copper in Fm3̄m, O at a vacancy trap site
functional: RPBE on rescaled r²SCAN geometries
remark: not checked against measurements
log₁₀(N_vac/N_host) for a trapped O fraction of 0.5 at T = 100 °C: -11.9
log₁₀(N_vac/N_host) for a trapped O fraction of 0.5 at T = 400 °C: -7.2
log₁₀(N_vac/N_host) for a trapped O fraction of 0.5 at T = 800 °C: -5.0

a-Si₃N₄ slab terminated by NH₂ (4.3 nm⁻²) and NH (4.3 nm⁻²), reaction N-H* + MoO2Cl2 → N-MoO2Cl* + HCl at a full inhibitor layer of benzoic acid (bound by PhCOOH + NH2* → C7H5O2* + NH3; 4.3 per nm²), 1.16 nm² supercell, gas pressure 10 Pa
functional: transition-state theory on r²SCAN+rVV10
remark: not checked against measurements; an unconfirmed saddle; its edge-sharing tetrahedra may be unusually reactive; one patch of a glass that a learned potential made; the slab has a lower form; with estimated vibrations
Arrhenius activation energy at 400 °C, relative to the adsorbed state: 2.31 eV
log10 of the prefactor of the reaction from the adsorbed state in s⁻¹ at 400 °C: 12.4
log10 k_fwd (k_fwd in s⁻¹, adsorbed reactant) at 400 °C: -5.0
base-10 logarithm of the reactive sticking coefficient, 400 °C: -19.3

gaseous GeF4(NHMe2)⁻, doublet, in loosely held pieces, anion of: (dimethylamine)tetrafluorogermanium
functional: ωB97X-D3(BJ)
zero-point vibrational energy: 2.769 eV

reaction Mo(CH2CHCH2)Cp(CO)2* → Mo(CH2CHCH2)(CO)2* + (Cp)* on Mo(110) precovered with 1.7 CH2CHCH2 per nm², periodic surface cell of 1.75 square nanometres
functional: r²SCAN+rVV10//rev-vdW-DF2
remark: the same calculation in rev-vdW-DF2 missed its lab check on clean surfaces' barriers; a lower path may have been missed; only an estimate, as no saddle converged; DFT didn't follow the whole path
transition-state energy referenced to the vapour-phase reactant: -2.21 eV